Calculated properties

PBE gives SiGe (space group Pmma) (+1% biaxial strain in the (001) plane) a distance from silicon to the furthest atom in its first coordination sphere of 2.434 angstrom and a strain perpendicular to the (001) plane of -0.703 %.